Simulation summary

Calculations on gaseous SeMe(NHtBu) (name: (tert-butylamido)(methyl)selenium) with ωB97M-V//ωB97X-D3(BJ) (remark: the ion is at best metastable) yield a change in the cation's energy on relaxing from the neutral's geometry of -0.87 eV.
With HSE06 (relaxed in HSE06), we obtain for the F-for-O substitution in amorphous Ga-Zn oxide with 1 Ga to every 1 Zn (O site, originally CN = 3 with r(O–Ga) = 1.80, 1.83 Å and r(O–Zn) = 1.95 Å) (remark: a learned potential made the glass; not checked against measurements; one site in one model) a Fermi level, counted upwards from the conduction band minimum, at which the ion takes two electrons and parts into a neutral O vacancy and a distant ion (charge +1) of 0.08 eV.
Calculations on the recoil ejection of TiF from the surface of initially clean TiN(100) with 2.8 F atoms added per nm² (TiF launched as a whole along the outward normal, its Ti having 5 bonds to surface N and lying 1.82 Å below the outermost atom, 0.71 nm² surface cell, T = 0 K) with r2SCAN yield a mean length of its Ti-N bonds to the surface (before the kick) of 2.17 Å, a Ti-F bond length within the group (before the kick) of 1.82 Å, a total Bader charge of the group (before the kick) of 1.34 e, a Bader charge of the kicked Ti (before the kick) of 2.01 e and a mean Bader charge of the N bonded to it (before the kick) of -1.69 e.
Calculations on a short-circuited W(110)/Hf0.5Zr0.5O2(001)/W(110) capacitor with a polar Pca2_1 film (8 cation planes thick, ordered alloy, bcc W strained to fit the film, single domain, polarization counted from cubic fluorite, with Ge in place of all the outermost cations at its top interface, at the top electrode) with r²SCAN+rVV10 (remark: this method missed its lab check; an interface reacted; includes any change in the interface's bonding) yield a change in the electron barrier on polarization switching (pointing away from the electrode minus toward it) of 1.37 eV and an effective screening length of 0.124 Å.
Calculations on diamond (Fd-3m) with Sb on 3.12% of the C sites (5.5×10²¹ cm⁻³) (periodic array of neutral dopants, at the undoped r2SCAN lattice, no spin-orbit coupling) with LAK on r²SCAN geometries (remark: not checked against measurements) yield a band velocity relative to the undoped band's (corrected for the array's band folding, at the Fermi surface) of 0.91, a spectral weight kept by the unfolded band (at the Fermi surface) of 82 %, a share of the band on Sb (at the Fermi surface) of 20 % and a share of the band on the replaced atom before doping (at the Fermi surface) of 3.1 %.
Calculations on Au substituting for Zr in amorphous ZrB2 (averaged over the different sites) with r2SCAN (remark: not checked against measurements; a learned potential made the glass; some hops differ from the host atom's; sites were chosen for an easy hop of the host's atom) yield a binding energy to a neighbouring Zr vacancy (positive if they attract) of 0.50 eV.
With RPBE//rev-vdW-DF2, we obtain for the reaction HCOOH* → COOH* + H* on Mo(110) precovered with 1.1 PhMe per nm² (1.75 nm² cell) (remark: the barrier may be too high, as the path starts above the reactants' lowest state; any barrier to entering the layer is left out) an energy of the transition state relative to the gas-phase reactant of -0.40 eV.
Calculations on an O atom (bonded to 1 In, 1 Ga and 2 Zn at 1.94 to 2.27 Å) in a-InGaZnO (In:Ga:Zn = 2:1:3) (melt-quench model no. 6, without defects) with r2SCAN (remark: such values missed their lab check; a learned potential made the glass; the sign means little, as η is near 1) yield a quadrupole coupling C_Q of ¹⁷O of 1.97 MHz and a field-gradient asymmetry η of 0.96.
With r2SCAN, we obtain for Tc on Mg's site in MgO (Fm-3m) (charge -1, atom: Mg with 6 O at 1.98 to 2.11 Å, 4.2 Å from the defect) a Bader charge of Mg (ground state) of 1.66 e and a change in the Bader charge of Mg (from the perfect crystal) of -0.01 e.
With r²SCAN ΔSCF on r²SCAN+rVV10 geometries, we obtain for a surface Hf atom (bonded to 6 O, and to N of the adsorbate; 0.9 Å below the adsorbate-free surface's top heavy atom; one of 3 alike) beside the adsorbed product of the step Sn(NMe2)4 → Sn(NMe2)3* + NMe2* on bare monoclinic-phase HfO2 (-111) substrate (surface concentration Γ = 0.76 nm⁻²) (remark: its lab check passed, but had no case like this; the product may have lower forms; less sure for a transition metal in a compound) a core-level Hf 4f7/2 binding-energy shift (relative to the substrate's own line) of 0.03 eV, an initial-state part of the Hf 4f7/2 shift (relative to the substrate's own line) of 0.03 eV and a final-state (screening) part of the Hf 4f7/2 shift (relative to the substrate's own line) of 0.00 eV.
With r²SCAN+rVV10, we obtain for the reaction Si-H* + Si(OEt)4 → Si-OEt* + SiH(OEt)3 (ligand's swap with surface hydrogen) on H/Si(100)-(2×1) with one H at each end of every dimer (calculated in a cell of 1.18 square nanometers) (remark: not checked against measurements; a lower path may exist) an activation barrier (from the adsorbed state) of 1.37 eV, a transition-state energy (relative to the separated reactants) of 0.79 eV, a reverse barrier (from the adsorbed products) of 0.85 eV and an overall barrier (largest rise from any state to a later one, desorption included) of 1.37 eV.
With RPBE on rescaled rev-vdW-DF2 geometries, we obtain for N diffusion toward the bulk at the tetragonal WSi2(112) surface with Si termination (adsorbed nitrogen at 9.7 atoms per nm² (8 per cell), only the most loosely bound atom leaving the adlayer, from its most favorable surface site to its most favorable site at most 2.15 Å below the surface) (remark: not checked against measurements; the layer reconstructs the surface, and other reconstructions may be lower; metastable, as a structure with one of the layer's atoms under the surface lies lower; the highest saddle may be that of a move along the surface) an overall barrier (without zero-point energy) of 1.40 eV.